Calculated properties

orthorhombic Zn8Co3Sc3 (Immm)
functional: r²SCAN
Curie point Tc: 519 K

tetragonal NiCoZr6 (I4/mmm)
functional: r²SCAN
Curie point Tc: 232 K
mean-field critical temperature: 278 K
paramagnetic Curie–Weiss temperature: 278 K
magnon bandwidth: 158 meV

orthorhombic RuCr5Ta6 (Immm)
functional: r²SCAN
Curie point Tc: 301 K

cubic Nb3ZnBa4O12 (Im-3m)
functional: r²SCAN
Curie point Tc: 77 K
mean-field critical temperature: 143 K
paramagnetic Curie–Weiss temperature: 143 K
magnon bandwidth: 441 meV

Li2EuSiO4 (P3121)
functional: r²SCAN+U
Curie point Tc: 2.3 K
mean-field critical temperature: 3.1 K
paramagnetic Curie–Weiss temperature: 3.1 K
magnon bandwidth: 0.37 meV
magnon stiffness: 0.86 meV Å²
exchange stiffness parameter: 0.03 pJ/m

tetragonal CrLa2C2 (P42/mnm)
functional: r²SCAN
Curie point Tc: 261 K
mean-field critical temperature: 344 K
paramagnetic Curie–Weiss temperature: 344 K

Mg3MnO2(BO3)2 (C2/m)
functional: r²SCAN+U
Curie point Tc: 11 K
mean-field critical temperature: 68 K
paramagnetic Curie–Weiss temperature: 68 K

tetragonal AgPt4Pd (P4/mmm)
functional: r²SCAN
Curie point Tc: 102 K
mean-field critical temperature: 134 K
paramagnetic Curie–Weiss temperature: 130 K
magnon bandwidth: 348 meV

tetragonal GaMn2Ti5 (I4/mmm)
functional: r²SCAN
Curie point Tc: 445 K
paramagnetic Curie–Weiss temperature: 123 K
magnon bandwidth: 414 meV
magnon stiffness: 559 meV Å²
exchange stiffness parameter: 6.8 pJ/m

cubic FeMnTiSb (F-43m)
functional: r²SCAN
Curie point Tc: 963 K
mean-field critical temperature: 1530 K
paramagnetic Curie–Weiss temperature: 1250 K
magnon stiffness: 552 meV Å²
exchange stiffness parameter: 16 pJ/m

orthorhombic CuLuEuS3 (Cmcm)
functional: r²SCAN+U
Curie point Tc: 6.7 K
magnon stiffness: 2.3 meV Å²

Ti2Ni (Fd-3m)
functional: r²SCAN
Curie point Tc: 8.1 K

tetragonal Ni4TiP2 (P42/mnm)
functional: r²SCAN
Curie point Tc: 40 K
mean-field critical temperature: 50 K
paramagnetic Curie–Weiss temperature: 50 K

RbTl2MnI6 (P1)
functional: r²SCAN
Curie point Tc: 97 K
mean-field critical temperature: 126 K
paramagnetic Curie–Weiss temperature: 126 K
magnon stiffness: 152 meV Å²
exchange stiffness parameter: 0.60 pJ/m

hexagonal Al2CoZr6 (P-62m)
functional: r²SCAN
Curie point Tc: 18 K
magnon bandwidth: 55 meV

trigonal Sn2AlBa3O9 (P-3m1)
functional: r²SCAN
Curie point Tc: 79 K

rhombohedral Mn3LuBa4O12 (R-3m)
functional: r²SCAN
Curie point Tc: 48 K
mean-field critical temperature: 98 K
paramagnetic Curie–Weiss temperature: -16 K
magnon bandwidth: 35 meV
magnon stiffness: 113 meV Å²
exchange stiffness parameter: 0.34 pJ/m

K4NaCd3F12 (Im-3m)
functional: r²SCAN
Curie point Tc: 68 K
paramagnetic Curie–Weiss temperature: 123 K
magnon bandwidth: 1170 meV

rhombohedral Cr2BiYO6 (R3)
functional: r²SCAN
Curie point Tc: 95 K
mean-field critical temperature: 141 K
paramagnetic Curie–Weiss temperature: -149 K
magnon bandwidth: 26 meV

Mn2FeGaO6 (P1)
functional: r²SCAN
Curie point Tc: 272 K
mean-field critical temperature: 421 K
paramagnetic Curie–Weiss temperature: -339 K
magnon bandwidth: 60 meV
magnon stiffness: 316 meV Å²
exchange stiffness parameter: 3.7 pJ/m

tetragonal PdRh4Ni (P4/mmm)
functional: r²SCAN
Curie point Tc: 383 K

Zr5Ga2Si (I4/mcm)
functional: r²SCAN
Curie point Tc: 157 K
mean-field critical temperature: 333 K
paramagnetic Curie–Weiss temperature: 317 K

tetragonal PdMnHf4 (P4/mmm)
functional: r²SCAN
Curie point Tc: 447 K
mean-field critical temperature: 568 K
paramagnetic Curie–Weiss temperature: 568 K
magnon bandwidth: 120 meV

cubic perovskite EuCsF3
functional: r²SCAN+U
Curie point Tc: 2.1 K
mean-field critical temperature: 2.9 K
paramagnetic Curie–Weiss temperature: 2.9 K
magnon bandwidth: 0.42 meV
magnon stiffness: 0.86 meV Å²
exchange stiffness parameter: 0.02 pJ/m
observed: Curie-Weiss temperature -5 K

cubic WMgEuSrO6 (F-43m)
functional: r²SCAN+U
Curie point Tc: 3.5 K
mean-field critical temperature: 4.3 K
paramagnetic Curie–Weiss temperature: 4.3 K
magnon bandwidth: 0.43 meV
magnon stiffness: 1.7 meV Å²
exchange stiffness parameter: 0.04 pJ/m

tetragonal GaMn2V2 (I4mm)
functional: r²SCAN
remark: may be wrong, to judge by measurements
Curie point Tc: 2380 K
mean-field critical temperature: 3420 K
paramagnetic Curie–Weiss temperature: -3870 K
magnon bandwidth: 865 meV
magnon stiffness: 6220 meV Å²
exchange stiffness parameter: 39 pJ/m

cubic Ir4Cu3CaO12 (Im-3)
functional: r²SCAN
Curie point Tc: 68 K

monoclinic BaInAs2O8 (C2/m)
functional: r²SCAN
Curie point Tc: 71 K
magnon stiffness: 248 meV Å²
exchange stiffness parameter: 0.53 pJ/m